Simulation summary

[r²SCAN+rVV10] Sc- and F-doped o-Hf0.5Zr0.5O2 (Pca2₁), Sc on 3.12% of cation sites and F on 1.56% of anion sites, stress-free, Zr16Hf15ScO63F SQS supercell, one configuration: effective coordination number of O = 3.4, mean bond length of O = 2.137 Å, effective coordination number of F = 2.9, mean bond length of F = 2.209 Å
[r²SCAN+rVV10] Na:Hf0.5Zr0.5O2 in the antipolar Pbca phase, 6.25 cation% Na, with compensating V_O on 4.69% of O sites, stress-free, Hf15Zr15Na2O61 SQS supercell, one configuration: effective coordination number of O = 3.4, mean bond length of O = 2.131 Å